Simulation summary

* reduced-density amorphous InGaZnO₄ (ρ = 4.75 g cm⁻³), O atom (bonded to 2 In and 1 Zn; 2.55 Å from the defect) at interstitial H (charge -1; as H on metal; nearest metals Ga at 1.6 Å, In at 2.6 Å, Zn at 2.7 Å, In at 3.4 Å and Ga at 3.6 Å): r2SCAN (remark: not checked against measurements; a learned potential made the glass; usually not the lowest form at this charge; without the cell's charged background, about 0.2 eV higher per unit of positive charge; with the core hole its sign may differ) initial-state O 1s core-level binding energy shift relative to the O average in the defect-free film -0.39 eV, O 1s BE shift (initial state only, same atom, defective minus pristine) -0.15 eV
* amorphous In-Ga-Zn oxide (In:Ga:Zn = 1:3:2), O atom (bonded to 1 In, 1 Ga and 1 Zn; 3.15 Å from the defect) at an O vacancy (charge 0; the missing O was bonded to 2 Ga and 1 Zn; nearest metals Ga at 1.5 Å, Ga at 1.8 Å, Zn at 2.7 Å, Ga at 3.4 Å and Zn at 3.5 Å): r2SCAN (remark: not checked against measurements; a learned potential made the glass; with the core hole its sign may differ) initial-state O 1s core-level binding energy shift relative to the O average in the defect-free film 0.06 eV, O 1s BE shift (initial state only, same atom, defective minus pristine) 0.06 eV
* a-InGaZnO (In:Ga:Zn = 10:1:1), O atom (bonded to 3 In; 3.22 Å from the defect) at an O vacancy holding one H (charge -1; as H on metal; the missing O was bonded to 2 In and 1 Ga; nearest metals Ga at 2.0 Å, In at 2.7 Å, In at 3.0 Å, In at 3.1 Å and In at 3.4 Å): r2SCAN (remark: not checked against measurements; a learned potential made the glass; it may ionize in a larger cell; metals trap two of the electrons, and in HSE06 such forms are almost never as stable as charge +1; includes a lasting rearrangement of the glass; without the cell's charged background, about 0.2 eV higher per unit of positive charge; with the core hole its sign may differ) initial-state O 1s core-level binding energy shift relative to the O average in the defect-free film -0.13 eV, O 1s BE shift (initial state only, same atom, defective minus pristine) 0.09 eV
* amorphous ternary oxide containing indium and zinc in a mole ratio of 1 to 1, O atom (bonded to 3 In and 1 Zn; 2.56 Å from the defect) at an O vacancy (charge 0; the missing O was bonded to 4 In; nearest metals In at 1.7 Å, In at 2.2 Å, In at 2.3 Å, In at 2.6 Å and Zn at 3.1 Å): r2SCAN (remark: not checked against measurements; a learned potential made the glass; includes a lasting rearrangement of the glass; with the core hole its sign may differ) initial-state O 1s core-level binding energy shift relative to the O average in the defect-free film 0.30 eV, O 1s BE shift (initial state only, same atom, defective minus pristine) 0.19 eV